Calculated properties

formula & symmetry & case & theory & remark & density of states N(E) averaged over approximately E_F ± 0.2 eV [states/eV per atom] \\
\hline
Li & Fm-3m, No. 225 & (001) facet, 17.2 Å thick & DFT-PBE & - & 0.514 \\
VReSi4 & - & (100) film, about 8 Å thick ({001} on the underlying tetragonal axes), with Sn for the outermost Si & DFT (r2SCAN) & - & 0.603 \\
MgW & - & (100) thin film, approx. thickness 12 Å, In instead of the outermost Mg & DFT-PBEsol & - & 0.690 \\
Si5C & Imm2, No. 44 & (100) facet, 7.1 Å thick & DFT-PBEsol & doubtful & 0.146 \\